At the r2SCAN meta-GGA level, the Co-Pt-Cu-Ni compound Co₃Pt₆CuNi₂ (C2/m) shows a net magnetic moment μ of 0.73 Bohr magnetons per atom.
At the r2SCAN meta-GGA level, TaCrSiC₃ (P3m1) shows a net magnetic moment μ of 0.40 Bohr magnetons per atom.
At the PBEsol+SOC level, A15 Fe (remark: doubtful: the result may owe much to the strain of another method's geometry) shows a net magnetic moment μ of 2.32 Bohr magnetons per atom. When Fe (phase not stated) is measured, the saturation moment per atom is 2.2 μB (300 K, bulk value).
According to r2SCAN+rVV10, KFeO6Cl (P312) has a net magnetic moment μ of 0.22 Bohr magnetons per atom.
According to r2SCAN meta-GGA, Cs₂MoOBr₅ (I4mm) ((001) plane strained biaxially by -3%) has a net magnetic moment μ of 0.11 Bohr magnetons per atom.
At the TPSS level, L12-ordered PtFe₃ shows a net magnetic moment μ of 2.15 Bohr magnetons per atom. In experiments on it, the saturation moment per atom is 2.2 μB (Cu3Au (L1_2) type, ordered, extrapolated to 0 K, magnetization).
According to vdW-DF-cx, Heusler TiCo₂Al (-1% strain applied along the [110] axis) has a net magnetic moment μ of 0.23 Bohr magnetons per atom. Experimentally, unstrained TiCo2Al (L2_1, Fm-3m) has a saturation moment per atom of 0.175 μB.
At the MS0 level, the Rh-Co-Al compound Rh₂CoAl₃ (P4/mmm) shows a net magnetic moment μ of 0.09 Bohr magnetons per atom.
At the PBEsol+SOC level, nickel silver antimonide (Ni₆AgSb) (P6̄m2) (lattice parameters set to Ni₆InSb values) shows a net magnetic moment μ of 0.12 Bohr magnetons per atom.
According to PBEsol+SOC, CoPdNi2N (P4/mmm) (remark: not the ground state) has a net magnetic moment μ of 0.00 Bohr magnetons per atom.
According to optB88-vdW, the Rh-Ni compound Rh₂Ni₃ (Immm) ((100) plane strained biaxially by -0.5%) has a net magnetic moment μ of 0.37 Bohr magnetons per atom.
At the HSEsol level, the Ni-In compound NiIn (P6/mmm) (lattice parameters set to CuIn values) shows a net magnetic moment μ of 0.02 Bohr magnetons per atom.
At the mTASK level, the Re-Fe-Al compound Re₂FeAl (Pmmm) shows a net magnetic moment μ of 0.68 Bohr magnetons per atom.
According to r2SCAN meta-GGA, the Co-Ni compound Co₄Ni₅ (I4/mmm) has a net magnetic moment μ of 1.20 Bohr magnetons per atom.
According to r2SCAN meta-GGA, AlB2-type CrB2 (P6/mmm) has a net magnetic moment μ of 0.67 Bohr magnetons per atom.
At the DFT-LDA level, the V-Fe compound VFe₂ (I4/mmm) (remark: doubtful) shows a net magnetic moment μ of 1.08 Bohr magnetons per atom.
At the HISS level, MnCu2Al Heusler alloy (Fm-3m) shows a net magnetic moment μ of 1.09 Bohr magnetons per atom. Measurements on it find a saturation moment per atom of 1 μB (Heusler).
According to rev-vdW-DF2+U, CuSiO₃ (Pmma) (under uniaxial strain of +3% in the [010] direction, other dimensions fixed) (remark: not the ground state) has a net magnetic moment μ of 0.20 Bohr magnetons per atom.
According to LDA+SOC, the Cr-Cu-Pd compound CrCu₂Pd (P4/mmm) has a net magnetic moment μ of 1.01 Bohr magnetons per atom.
According to r2SCAN+rVV10, the Ni-Ir compound NiIr₇ (Fm3̄m) has a net magnetic moment μ of 0.32 Bohr magnetons per atom.
At the r2SCAN meta-GGA level, gadolinium bismuth oxide (Gd₂BiO₂) (I4/mmm) ((001) plane strained biaxially by +2%) shows a net magnetic moment μ of 2.80 Bohr magnetons per atom.
According to r2SCAN meta-GGA, strontium copper oxide (SrCu₃O₄) (P4/mmm) has a net magnetic moment μ of 0.15 Bohr magnetons per atom.
At the r2SCAN meta-GGA level, the Mn-Co-Zn compound MnCo₂Zn₄ (R3̄m) shows a net magnetic moment μ of 0.88 Bohr magnetons per atom.
At the PBEsol+SOC level, the Mn-Co-Al compound MnCoAl₄ (P4/mmm) shows a net magnetic moment μ of 0.23 Bohr magnetons per atom.